Calculated properties

## ZnIn2GeN4 (space group I-42m), interstitial Co
DFT (r2SCAN) results
remark: may include the filling of a band, with the framework broken
binding energy E_b of one inserted Co atom: -3.02 eV

## Cd1 Ga4 Sb4 Se1 (space group Cm, monoclinic)
the study of doping limits (r²SCAN, against HSE06's band edges) results
VBM-referenced Fermi energy at the hole-doping limit: -0.37 eV
n-type doping limit below the CBM: -0.10 eV
higher of the two doping limits, each measured into the gap from its band edge: -0.10 eV

## Ga1 N1 Ti2 (space group P63/mmc, hexagonal)
DFT-PBEsol results
heat of formation: -1.34 eV atom⁻¹

## O3 Tb1 Ti1 (space group Pnma, orthorhombic)
DFT (r2SCAN) results
cell volume per atom: 11.6 Å³ per atom

## Ca3 Rh4 Sn4 (space group I-43m, cubic)
DFT (r2SCAN) results
heat of formation: -0.69 eV atom⁻¹

## Al4 La1 Mg1 (space group P6/mmm, hexagonal), (10-12) facet
DFT (r2SCAN) results
E_surf: 1.00 J/m^2

## O6 Rh1 Sc3 (space group R-3, rhombohedral)
r²SCAN+rVV10 results
cell volume per atom: 11.5 Å³ per atom

## chalcopyrite LiGaTe2 (space group I-42d, tetragonal)
r²SCAN+rVV10 results
compression modulus: 31 GPa

## Fe1 Hf16 O48 Zn15 (space group P1, triclinic)
hybrid DFT (HSE06) results
calculated bandgap: 3.11 eV

## Cu1 Pt3 Si4 Sr2 (space group P-4m2, tetragonal), (103) facet
DFT (r2SCAN) results
remark: on the CuSi side of (103), S next to Pt and Sr, H to Si
r2SCAN dissociative adsorption energy of H2S (adjacent fragments): -1.51 eV

## Ca5 O6 Sr1 (space group C2/m, monoclinic), (131) facet
DFT (r2SCAN) results
E_surf: 0.74 J/m^2

## Al1 In1 Ra1 Se4 (space group P4/nbm, tetragonal)
r²SCAN+rVV10 results
density: 5.07 g/cc
formation energy with respect to competing phases: 11 meV atom⁻¹
cohesion energy: 4.04 eV atom⁻¹

## As1 V1 (space group P63/mmc, hexagonal), (021) facet
r²SCAN+rVV10 results
workfunction: 4.88 eV

## As1 Be2 P3 Si2 (space group C2, monoclinic), B(P) center
the study of a defect (r²SCAN, against HSE06's band edges) results
defect formation energy at mid-gap under the most favorable growth conditions: 2.45 eV
E_form (lowest-energy defect site, midgap E_F, growth conditions favouring the defect): 2.45 eV

## Al2 Hg1 O4 (space group Fd-3m, cubic)
the study of doping limits (r²SCAN, against HSE06's band edges) results
n-type doping limit below the CBM: 0.96 eV
VBM-referenced Fermi energy at the hole-doping limit: 2.27 eV

## Au1 Ce1 Rh2 (space group Fm-3m, cubic), (311) facet
DFT (r2SCAN) results
workfunction: 3.37 eV

## Bi2 S2 Te1 (space group R3m, rhombohedral)
HSE06+D3 results
cell volume per atom: 26.9 Å³ per atom

## Pb2 Te3 (space group C2/c, monoclinic)
hybrid DFT (HSE06) results
calculated direct band gap: 0.84 eV
calculated fundamental gap including spin–orbit effects: 0.41 eV

## Ba2SrWO6 (space group R-3), (10-11) surface
DFT (r2SCAN) results
E_surf: 1.05 J/m^2

## Al2 Si1 Te1 (space group C2/m, monoclinic)
hybrid DFT (HSE06) results
calculated direct band gap: 0.97 eV
calculated fundamental gap including spin–orbit effects: 0.46 eV

## zincblende SiC, Cu(Si) center
the study of a defect (r²SCAN, against HSE06's band edges) results
defect formation energy at mid-gap under the most favorable growth conditions: 4.64 eV

## C1 Mg4 Ti2 (space group P-3m1, trigonal), no spin
DFT (r2SCAN) results
density: 2.67 g/cc
cohesion energy: 3.73 eV atom⁻¹
total DOS at the Fermi energy: 0.429 per eV per atom

## B1 ScSe
DFT-PBEsol results
density: 5.24 g/cc
formation energy with respect to competing phases: 38 meV atom⁻¹
total DOS at the Fermi energy: 0.59 per eV per atom

## HfRhCu2 (space group I4/mmm), (112) surface
r²SCAN+rVV10 results
workfunction: 4.64 eV